According to r²SCAN+rVV10, K3Li2Be6F17 (space group #146) (orbitals: Be F K Li) has a relative Li-s weight at the conduction band edge of the isolated layer of 11 %.